Simulation summary

La2MgPt4Zn3 [P-4m2] / r2SCAN meta-GGA / hyperbolic spectral bandwidth Δ(ħω): 0.00 eV / mean interband ε″ (800–2500 nm): 42
ZrPdCuSi2 [I-4m2] / r2SCAN meta-GGA / 4d orbital population per Zr atom (occupied states): 3.2 / centre of gravity of the occupied Zr 4d states with respect to the Fermi energy: -2.54 eV / 4d orbital population per Pd atom (occupied states): 9.3 / centre of gravity of the occupied Pd 4d states with respect to the Fermi energy: -4.53 eV / 3d orbital population per Cu atom (occupied states): 9.7 / centre of gravity of the occupied Cu 3d states with respect to the Fermi energy: -3.79 eV
Hf15BaO31 [P1] / r2SCAN + SOC / hole-band spin splitting: 7 meV / spin-splitting parameter α of the valence band: 0.06 eV Å / spin splitting of the conduction band: 2 meV
CsBrF2 [R-3m] / r2SCAN meta-GGA / average electron effective mass: 1.40 m_0
Pt3Ni2Ge [Cmmm] / r2SCAN meta-GGA / maximum spin moment within an atomic sphere: 1.06 μ_B
PrCaKBr6 [P-31c] / r2SCAN+rVV10 / me* (DOS): 8.2 m_0 / effective density of states for electrons at T = 300 K: 5.9e+20 cm^-3 / energy of the next conduction band above the lowest one: 0.00 eV / mh*: 2.8 m_0 / density of states effective mass of holes: 5.8 m_0 / valence band effective density of states Nv at 300 K: 3.5e+20 cm^-3
SmGaSb2 [C2221] / r2SCAN+rVV10 / principal EFG component Vzz at the Ga site: -6.61 ×10²¹ V/m² / Ga-site field-gradient asymmetry parameter: 0.23 / magnitude of the Ga quadrupole coupling constant: 27.3 MHz / Ga NQR frequency ν_NQR (highest line): 13.8 MHz
Al4Rh2LaSr [Amm2] / r2SCAN meta-GGA / reflectance at 450 nm: 48 % / reflectance at 550 nm: 45 % / reflectance at 633 nm: 51 % / reflectance at 650 nm: 53 %
K2MgSnS4 [I-4] / r2SCAN+rVV10 / ΔE(VB1–VB2): 0.32 eV
Bi2AuAgSr2 [P-6m2] / r2SCAN+rVV10 / Fermi-level DOS projected onto Sr 4d orbitals (per eV per Sr atom): 0.017 / Fermi-level DOS projected onto Ag 4d orbitals (per eV per Ag atom): 0.006 / Fermi-level DOS projected onto Au 5d orbitals (per eV per Au atom): 0.016 / Fermi-level DOS projected onto Bi 6s orbitals (per eV per Bi atom): 0.006 / Fermi-level DOS projected onto Bi 6p orbitals (per eV per Bi atom): 0.054
Co3Zr2Sc2 [I2_13] / r2SCAN meta-GGA / average Bader volume of Sc: 12.3 Å3 / average Bader volume of Zr: 15.5 Å3 / average Bader volume of Co: 21.6 Å3
GaSr4P [Cmmm] / r2SCAN meta-GGA / Sr–P nearest-neighbor distance: 3.03 Å / Sr–Ga nearest-neighbor distance: 3.19 Å